Si (Fd-3m) doped with 1.56 at.% substitutional Tl (7.7×10²⁰ cm⁻³), periodic array of neutral dopants, at the undoped r2SCAN lattice, no spin-orbit coupling by TASK on r2SCAN geometries (remark: the same calculation in HSE06 missed its lab check) -> calculated band gap change of the undoped host at the same hole concentration in a jellium background 0.017 eV, optical mass m_opt with the acceptors replaced by host atoms and jellium at the same hole count 0.333 m0, unscreened ħω_p (undoped host, same hole concentration in jellium) 1.79 eV
Si (Fd-3m) doped with 1.56 at.% substitutional B (7.7×10²⁰ cm⁻³), periodic array of neutral dopants, at the undoped r2SCAN lattice, no spin-orbit coupling by LAK on r2SCAN geometries (remark: the same calculation in HSE06 missed its lab check) -> calculated band gap change of the undoped host at the same hole concentration in a jellium background 0.016 eV, optical mass m_opt with the acceptors replaced by host atoms and jellium at the same hole count 0.382 m0, unscreened ħω_p (undoped host, same hole concentration in jellium) 1.67 eV
F-43m InAs containing 2.8×10²⁰ cm⁻³ of S_As defects (1.56% of As sites), periodic array of neutral dopants, at the undoped r2SCAN+rVV10 lattice, no spin-orbit coupling by r2SCAN meta-GGA (remark: the same calculation in HSE06 missed its lab check) -> calculated bandgap shift of the undoped host with the same number of added electrons and a uniform compensating background -0.004 eV
Si (Fd-3m) doped with 0.781 at.% substitutional Sb (3.9×10²⁰ cm⁻³), periodic array of neutral dopants, at the undoped r2SCAN lattice, no spin-orbit coupling by TASK on r2SCAN geometries (remark: the same calculation in HSE06 missed its lab check) -> calculated bandgap shift of the undoped host with the same number of added electrons and a uniform compensating background -0.009 eV, electron effective mass from the plasma frequency (undoped host in jellium, same n) 0.317 m0, unscreened plasma energy ħω_p of the undoped host at the same electron density in jellium 1.30 eV
Sn-doped In2O3 (Ia-3, 4.8×10²⁰ cm⁻³, 1.56% of In sites substituted), periodic array of neutral dopants, site beside 6 O, at the undoped r2SCAN lattice, site symmetry -3, no spin-orbit coupling by r2SCAN meta-GGA (remark: the same calculation in HSE06 missed its lab check; another form is close in energy, and other methods may prefer it) -> calculated bandgap shift of the undoped host with the same number of added electrons and a uniform compensating background -0.009 eV, blue shift of the absorption edge of the undoped host at the same electron concentration in jellium 0.846 eV, electron effective mass from the plasma frequency (undoped host in jellium, same n) 0.329 m0, unscreened plasma energy ħω_p of the undoped host at the same electron density in jellium 1.41 eV
ZnO (P63mc) with F on 2.08% of the O sites (8.8×10²⁰ cm⁻³), periodic array of neutral dopants, at the undoped r2SCAN lattice, no spin-orbit coupling by TASK on r2SCAN geometries (remark: the same calculation in HSE06 missed its lab check) -> calculated bandgap shift of the undoped host with the same number of added electrons and a uniform compensating background -0.045 eV, blue shift of the absorption edge of the undoped host at the same electron concentration in jellium 1.059 eV, electron effective mass from the plasma frequency (undoped host in jellium, same n) 0.431 m0, unscreened plasma energy ħω_p of the undoped host at the same electron density in jellium 1.68 eV
2H-WSe2 (P63/mmc) with Ta on 3.12% of the W sites (5.0×10²⁰ cm⁻³), bulk layered crystal, periodic array of neutral dopants, at the undoped r2SCAN+rVV10 lattice, no spin-orbit coupling by TASK on r2SCAN+rVV10 geometries (remark: the same calculation in HSE06 missed its lab check) -> calculated band gap change of the undoped host at the same hole concentration in a jellium background 0.003 eV
arsenic-doped 4H-SiC (P6_3mc) containing 3.0×10²¹ cm⁻³ of substitutional As_Si (6.25% of that sublattice), periodic array of neutral dopants, site beside 4 C (quasi-cubic), at the undoped r2SCAN lattice, site symmetry 3m, no spin-orbit coupling by r2SCAN meta-GGA (remark: the same calculation in HSE06 missed its lab check; another form is close in energy, and other methods may prefer it) -> calculated bandgap shift of the undoped host with the same number of added electrons and a uniform compensating background -0.027 eV, electron effective mass from the plasma frequency (undoped host in jellium, same n) 0.508 m0, unscreened plasma energy ħω_p of the undoped host at the same electron density in jellium 2.87 eV
GaN (space group P63mc) doped with 1.2×10²¹ cm⁻³ O (2.78% of the N sublattice), periodic array of neutral dopants, at the undoped r2SCAN lattice, no spin-orbit coupling by r2SCAN meta-GGA (remark: the same calculation in HSE06 missed its lab check) -> calculated bandgap shift of the undoped host with the same number of added electrons and a uniform compensating background -0.023 eV, blue shift of the absorption edge of the undoped host at the same electron concentration in jellium 1.509 eV, electron effective mass from the plasma frequency (undoped host in jellium, same n) 0.462 m0, unscreened plasma energy ħω_p of the undoped host at the same electron density in jellium 1.91 eV
F-43m GaAs containing 6.9×10²⁰ cm⁻³ of Cd_Ga defects (3.12% of Ga sites), periodic array of neutral dopants, at the undoped r2SCAN lattice, no spin-orbit coupling by TASK on r2SCAN geometries (remark: the same calculation in HSE06 missed its lab check) -> calculated band gap change of the undoped host at the same hole concentration in a jellium background 0.009 eV, blue shift of the absorption edge of the undoped host at the same hole concentration in jellium 0.429 eV, optical mass m_opt with the acceptors replaced by host atoms and jellium at the same hole count 0.402 m0, unscreened ħω_p (undoped host, same hole concentration in jellium) 1.54 eV
F-43m SiGe containing 8.7×10²⁰ cm⁻³ of Bi_Ge defects (3.7% of Ge sites), ordered alloy, periodic array of neutral dopants, at the undoped r2SCAN lattice, no spin-orbit coupling by HSE06 on r2SCAN geometries (remark: this method missed its lab check) -> calculated bandgap shift of the undoped host with the same number of added electrons and a uniform compensating background -0.036 eV, electron effective mass from the plasma frequency (undoped host in jellium, same n) 0.361 m0, unscreened plasma energy ħω_p of the undoped host at the same electron density in jellium 1.82 eV
β-Ga2O3:Si (C2/m) with [Si] = 3.2×10²¹ cm⁻³ (8.33% of the Ga sites), periodic array of neutral dopants, site beside 4 O, at the undoped r2SCAN lattice, no spin-orbit coupling by LAK on r2SCAN geometries (remark: the same calculation in HSE06 missed its lab check) -> calculated bandgap shift of the undoped host with the same number of added electrons and a uniform compensating background -0.023 eV, blue shift of the absorption edge of the undoped host at the same electron concentration in jellium 1.880 eV, electron effective mass from the plasma frequency (undoped host in jellium, same n) 0.585 m0, unscreened plasma energy ħω_p of the undoped host at the same electron density in jellium 2.73 eV
Bi-substituted Si (Fd-3m, dopant site fraction 3.12%, dopant density 1.5×10²¹ cm⁻³), periodic array of neutral dopants, at the undoped r2SCAN lattice, no spin-orbit coupling by r2SCAN meta-GGA (remark: the same calculation in HSE06 missed its lab check) -> calculated bandgap shift of the undoped host with the same number of added electrons and a uniform compensating background -0.016 eV, electron effective mass from the plasma frequency (undoped host in jellium, same n) 0.368 m0, unscreened plasma energy ħω_p of the undoped host at the same electron density in jellium 2.41 eV
heavily carbon-doped GaAs (F-43m, 1.4×10²¹ dopant atoms/cm³ on 6.25% of the arsenic sites), periodic array of neutral dopants, at the undoped r2SCAN lattice, no spin-orbit coupling by r2SCAN meta-GGA (remark: the same calculation in HSE06 missed its lab check) -> calculated band gap change of the undoped host at the same hole concentration in a jellium background 0.012 eV, blue shift of the absorption edge of the undoped host at the same hole concentration in jellium 0.650 eV, optical mass m_opt with the acceptors replaced by host atoms and jellium at the same hole count 0.439 m0, unscreened ħω_p (undoped host, same hole concentration in jellium) 2.08 eV
crystalline Si3Ge (P-4m2) with 7.5×10²⁰ cm⁻³ of Al impurities at 6.25% Ge-site occupancy, ordered alloy, periodic array of neutral dopants, at the undoped r2SCAN lattice, no spin-orbit coupling by HSE06 on r2SCAN geometries (remark: this method missed its lab check) -> calculated band gap change of the undoped host at the same hole concentration in a jellium background -0.022 eV, optical mass m_opt with the acceptors replaced by host atoms and jellium at the same hole count 0.343 m0, unscreened ħω_p (undoped host, same hole concentration in jellium) 1.74 eV
ZnO (P63mc) with Hf on 2.78% of the Zn sites (1.2×10²¹ cm⁻³), periodic array of neutral dopants, at the undoped r2SCAN lattice, no spin-orbit coupling by TASK on r2SCAN geometries (remark: the same calculation in HSE06 missed its lab check) -> calculated bandgap shift of the undoped host with the same number of added electrons and a uniform compensating background -0.130 eV, blue shift of the absorption edge of the undoped host at the same electron concentration in jellium 1.732 eV, electron effective mass from the plasma frequency (undoped host in jellium, same n) 0.540 m0, unscreened plasma energy ħω_p of the undoped host at the same electron density in jellium 2.45 eV
InAs (F-43m) with Cd on 3.12% of the In sites (5.6×10²⁰ cm⁻³), periodic array of neutral dopants, at the undoped r2SCAN+rVV10 lattice, no spin-orbit coupling by r2SCAN meta-GGA (remark: the same calculation in HSE06 missed its lab check) -> calculated band gap change of the undoped host at the same hole concentration in a jellium background 0.010 eV, blue shift of the absorption edge of the undoped host at the same hole concentration in jellium 0.405 eV, optical mass m_opt with the acceptors replaced by host atoms and jellium at the same hole count 0.476 m0, unscreened ħω_p (undoped host, same hole concentration in jellium) 1.27 eV
InAs (F-43m) with Be on 3.7% of the In sites (6.6×10²⁰ cm⁻³), periodic array of neutral dopants, at the undoped r2SCAN+rVV10 lattice, no spin-orbit coupling by HSE06 on r2SCAN geometries (remark: this method missed its lab check) -> calculated band gap change of the undoped host at the same hole concentration in a jellium background -0.012 eV, blue shift of the absorption edge of the undoped host at the same hole concentration in jellium 0.408 eV, optical mass m_opt with the acceptors replaced by host atoms and jellium at the same hole count 0.455 m0, unscreened ħω_p (undoped host, same hole concentration in jellium) 1.41 eV
F-43m GaAs containing 8.1×10²⁰ cm⁻³ of Cd_Ga defects (3.7% of Ga sites), periodic array of neutral dopants, at the undoped r2SCAN lattice, no spin-orbit coupling by HSE06 on r2SCAN geometries (remark: this method missed its lab check) -> calculated band gap change of the undoped host at the same hole concentration in a jellium background -0.024 eV, blue shift of the absorption edge of the undoped host at the same hole concentration in jellium 0.465 eV, optical mass m_opt with the acceptors replaced by host atoms and jellium at the same hole count 0.404 m0, unscreened ħω_p (undoped host, same hole concentration in jellium) 1.67 eV
heavily silicon-doped InAs (F-43m, 1.1×10²¹ dopant atoms/cm³ on 6.25% of the arsenic sites), periodic array of neutral dopants, at the undoped r2SCAN+rVV10 lattice, no spin-orbit coupling by TASK on r2SCAN geometries (remark: the same calculation in HSE06 missed its lab check) -> calculated band gap change of the undoped host at the same hole concentration in a jellium background 0.024 eV, blue shift of the absorption edge of the undoped host at the same hole concentration in jellium 0.595 eV, optical mass m_opt with the acceptors replaced by host atoms and jellium at the same hole count 0.490 m0, unscreened ħω_p (undoped host, same hole concentration in jellium) 1.77 eV
4H-SiC (P63mc) with Ga on 1.56% of the Si sites (7.6×10²⁰ cm⁻³), periodic array of neutral dopants, site beside 4 C (hexagonal), at the undoped r2SCAN lattice, site symmetry 3m, no spin-orbit coupling by HSE06 on r2SCAN geometries (remark: this method missed its lab check; another form is close in energy, and other methods may prefer it) -> calculated band gap change of the undoped host at the same hole concentration in a jellium background -0.021 eV, optical mass m_opt with the acceptors replaced by host atoms and jellium at the same hole count 1.02 m0, unscreened ħω_p (undoped host, same hole concentration in jellium) 1.01 eV
InGaZnO4:W (R3m, 11.1% substitution on the Zn site, [W] = 1.4×10²¹ cm⁻³), crystal with Ga and Zn in separate layers, periodic array of neutral dopants, at the undoped r2SCAN lattice, site symmetry m, no spin-orbit coupling by r2SCAN meta-GGA (remark: the same calculation in HSE06 missed its lab check) -> calculated bandgap shift of the undoped host with the same number of added electrons and a uniform compensating background 0.009 eV, blue shift of the absorption edge of the undoped host at the same electron concentration in jellium 1.902 eV, electron effective mass from the plasma frequency (undoped host in jellium, same n) 0.632 m0, unscreened plasma energy ħω_p of the undoped host at the same electron density in jellium 2.44 eV
crystalline Si3Ge (P-4m2) with 7.5×10²⁰ cm⁻³ of B impurities at 6.25% Ge-site occupancy, ordered alloy, periodic array of neutral dopants, at the undoped r2SCAN lattice, no spin-orbit coupling by HSE06 on r2SCAN geometries (remark: this method missed its lab check) -> calculated band gap change of the undoped host at the same hole concentration in a jellium background -0.022 eV, optical mass m_opt with the acceptors replaced by host atoms and jellium at the same hole count 0.343 m0, unscreened ħω_p (undoped host, same hole concentration in jellium) 1.74 eV
SiGe (F-43m) with Al on 3.7% of the Si sites (8.7×10²⁰ cm⁻³), ordered alloy, periodic array of neutral dopants, at the undoped r2SCAN lattice, no spin-orbit coupling by LAK on r2SCAN geometries (remark: the same calculation in HSE06 missed its lab check) -> calculated band gap change of the undoped host at the same hole concentration in a jellium background 0.018 eV, optical mass m_opt with the acceptors replaced by host atoms and jellium at the same hole count 0.343 m0, unscreened ħω_p (undoped host, same hole concentration in jellium) 1.87 eV